CaCoOS (Cmc21), neutral Co interstitial, 32-atom cell / DFT-PBEsol (remark: doubtful: the moment doesn't fit the electron count, so bands are partly filled on this k-mesh) / calculated occupied-unoccupied gap: 0.000 eV